| Formula | Symmetry | Case | Theory | Result |
|---|---|---|---|---|
| CdZn$_3$SeTe$_3$ | Amm2, #38 | -0.5% (010) biaxial strain | DFT (LDA) | calculated smallest valence-to-conduction band gap at the same k-point 0.857 eV |
| Cd$_6$Te$_5$Se | Cm, #8 | (010) plane strained biaxially by +2.25%, remaining dimensions unchanged | TPSSh | calculated smallest valence-to-conduction band gap at the same k-point 1.095 eV |
| KRbAl$_2$Se$_4$ | Pm, #6 | fixed KRbAl$_2$S$_4$ cell | evGW0@r²SCAN | calculated smallest valence-to-conduction band gap at the same k-point 5.023 eV |
| K$_2$PtS$_2$ | Cmc2$_1$, #36 | at a pressure of 4 GPa | vdW-DF3-opt1 | calculated smallest valence-to-conduction band gap at the same k-point 1.749 eV |
| SrRuHgH$_6$ | R3m, #160 | - | r²SCAN+D3(BJ)+SOC | calculated smallest valence-to-conduction band gap at the same k-point 2.401 eV |
| Sr$_2$CaPbTe$_4$ | P2/m, #10 | ε_[001] = +1%, uniaxial | hybrid DFT (HSE06) | calculated smallest valence-to-conduction band gap at the same k-point 2.815 eV; E(ε) − E(0) 0.526 meV/atom; uniaxial stress (+ tensile, − compressive) 0.476 GPa |
| KNaCdTe$_2$ | I-4m2, #119 | - | evGW0@r²SCAN | calculated smallest valence-to-conduction band gap at the same k-point 2.090 eV |
| Mg$_2$HfTiO$_6$ | R3, #146 | ε_[0001] = -1.5%, uniaxial | HISS | calculated smallest valence-to-conduction band gap at the same k-point 6.362 eV |
| MgZnSSe | R3m | -0.8% biaxial strain in the (10-10) plane | TASK | calculated smallest valence-to-conduction band gap at the same k-point 3.641 eV |
| AgTl$_2$GaF$_6$ | P-3m1, #164 | - | HISS | calculated smallest valence-to-conduction band gap at the same k-point 5.764 eV |
| SiSn | R3m, #160 | - | DFT (r2SCAN) | calculated smallest valence-to-conduction band gap at the same k-point 0.683 eV |
| Sr$_2$LaNbO$_6$ | C2/m, #12 | - | HISS | calculated smallest valence-to-conduction band gap at the same k-point 5.654 eV |